{"compound": "NbP4O12", "space_group": "C2/c", "system": "at 300 K", "method": "r²SCAN", "κ-weighted median phonon group velocity for transport along the most conductive direction [km/s]": 3.6, "median lifetime of the phonons responsible for heat conduction along the easiest heat-flow direction [ps]": 6.3}
{"compound": "TeS", "space_group": "P1", "system": "at 300 K", "method": "r²SCAN+rVV10", "median velocity of the phonons responsible for heat conduction [km/s]": 1.7}
{"compound": "BiTiSbO6", "space_group": "P312", "system": "at 300 K", "method": "r²SCAN", "median velocity of the phonons responsible for heat conduction [km/s]": 2.0}
{"compound": "SrMo3O6(PO4)2", "space_group": "P21/m", "system": "at 300 K", "method": "r²SCAN+U", "median speed of the phonons responsible for heat conduction along the hardest heat-flow direction [km/s]": 2.0, "median phonon scattering time for heat-carrying modes in the direction of poorest heat conduction [ps]": 11}
{"compound": "MgS2O6F2", "space_group": "P-3", "system": "at 300 K", "method": "r²SCAN+rVV10", "median speed of the phonons responsible for heat conduction along the hardest heat-flow direction [km/s]": 1.6, "median phonon scattering time for heat-carrying modes in the direction of poorest heat conduction [ps]": 8.1}
{"compound": "RbWO(P2O7)", "space_group": "P21/c", "system": "at 300 K", "method": "r²SCAN+U", "median speed of the phonons responsible for heat conduction along the hardest heat-flow direction [km/s]": 0.91, "median phonon scattering time for heat-carrying modes in the direction of poorest heat conduction [ps]": 3.6}
{"compound": "CsCrP2S7", "space_group": "C2", "system": "at 600 K", "method": "r²SCAN", "κ-weighted median phonon group velocity for transport along the most conductive direction [km/s]": 1.2}
{"compound": "LuNbO4", "space_group": "C2/m", "system": "at 300 K", "method": "r²SCAN", "median speed of the phonons responsible for heat conduction along the hardest heat-flow direction [km/s]": 1.9, "median phonon scattering time for heat-carrying modes in the direction of poorest heat conduction [ps]": 5.9}
{"compound": "YBO2Se", "space_group": "Cmc21", "system": "at 300 K", "method": "r²SCAN", "κ-weighted median phonon group velocity for transport along the most conductive direction [km/s]": 3.7}
{"compound": "tetragonal YC2", "system": "at 300 K", "method": "r²SCAN", "κ-weighted median phonon group velocity for transport along the most conductive direction [km/s]": 5.1, "median lifetime of the phonons responsible for heat conduction along the easiest heat-flow direction [ps]": 19}
{"compound": "YCu3(OH)6Cl3", "space_group": "P-3m1", "system": "at 300 K", "method": "r²SCAN", "median speed of the phonons responsible for heat conduction along the hardest heat-flow direction [km/s]": 2.0, "median phonon scattering time for heat-carrying modes in the direction of poorest heat conduction [ps]": 2.7}
{"compound": "KZnB3O6", "space_group": "P-1", "system": "at 300 K", "method": "r²SCAN", "κ-weighted median phonon group velocity for transport along the most conductive direction [km/s]": 2.4}